r²SCAN ΔSCF on r²SCAN+rVV10 geometries run on Si(100)-(2×1), with one H on each dimer atom, C atom (in CH3In; bonded to 3 H and In) of reacted InMe3 (split into CH3In (on Si) and 2 × CH3 (on Si)), coverage 0.85 per nm² (remark: its lab check passed, but had no case like this; other products may be lower) finished: C 1s core-level binding energy (CLBE, from the surface's pre-adsorption vacuum level, aligned to one measured peak) = 288.32 eV
r²SCAN ΔSCF on r²SCAN+rVV10 geometries run on α-cristobalite SiO₂(101) surface with 4.9 single silanol groups per nm², C atom (in C7H11HfO2; bonded to 3 H and C) of the adsorbed product of the step O-Hf(MeCp)2(OMe)* + H2O → O-Hf(MeCp)(OH)(OMe)* + MeCpH (earlier: Hf(MeCp)2Me(OMe) binds at O-H and loses Me as CH4), at a coverage of 0.61/nm² (remark: its lab check passed, but had no case like this; the product may have lower forms) finished: C 1s core-level binding energy (CLBE, from the surface's pre-adsorption vacuum level, aligned to one measured peak) = 290.65 eV
r²SCAN ΔSCF on r²SCAN+rVV10 geometries run on hydroxyl-covered (0001) face of alpha-Al₂O₃ bearing 15.3 bridged OH groups per square nanometre, C atom (in C8H8O2Ru; bonded to 2 H and 2 C; one of 2 alike) of the adsorbed product of the step Ru(chd)(CO)3 → Ru(chd)(CO)2* + CO (chd = 1,3-cyclohexadiene), at a coverage of 0.73/nm² (remark: its lab check passed, but had no case like this; the product may have lower forms) finished: C 1s core-level binding energy (CLBE, from the surface's pre-adsorption vacuum level, aligned to one measured peak) = 289.23 eV
PBEsol ΔSCF on r²SCAN+rVV10 geometries run on pristine (1̄11) facet of m-HfO₂, C atom (in C5HF6O2; bonded to 3 F and C; C-F 1.34 to 1.35 Å, C-C 1.55 Å) of reacted hexafluoroacetylacetone (enol) (split into C5HF6O2 (on Hf) and H (on O)), at a coverage of 0.76/nm² (remark: its lab check passed, but had no case like this; other products may be lower) finished: C 1s core-level binding energy (CLBE, from the surface's pre-adsorption vacuum level, aligned to one measured peak) = 297.50 eV
PBEsol ΔSCF on r²SCAN+rVV10 geometries run on bare Ru(0001), C atom (bonded to 3 H and C) of intact adsorbed EtOH, coverage 0.99 per nm² finished: C 1s binding energy (referenced to the Fermi level, calibrated to one measured line) = 284.54 eV
r²SCAN ΔSCF on r²SCAN+rVV10 geometries run on hydroxylated (1̄11) surface of monoclinic ZrO₂ with 4.5 bridging OH groups per nm², C atom (in C6H18N3Zr; bonded to 3 H and N; one of 6 alike) of the adsorbed product of the step O-H* + Zr(NMe2)4 → O-Zr(NMe2)3* + HNMe2, at a coverage of 0.75/nm² (remark: its lab check passed, but had no case like this; the product may have lower forms) finished: C 1s core-level binding energy (CLBE, from the surface's pre-adsorption vacuum level, aligned to one measured peak) = 290.10 eV
RPBE ΔSCF on r²SCAN+rVV10 geometries run on bare Mo(110) surface, C atom (bonded to 3 H and Si; one of 3 alike) of intact adsorbed SiMe3Cl, at a coverage of 0.89/nm² (remark: its lab check passed, but had no case like this; at best metastable, as a reacted form is lower) finished: C 1s binding energy (referenced to the Fermi level, calibrated to one measured line) = 284.47 eV
PBEsol ΔSCF on r²SCAN+rVV10 geometries run on bare W(110) surface, C atom (bonded to 3 H and N; one of 2 alike) of intact adsorbed 1,3-dimethylimidazol-2-ylidene, at a coverage of 0.88/nm² (remark: its lab check passed, but had no case like this) finished: C 1s binding energy (referenced to the Fermi level, calibrated to one measured line) = 286.02 eV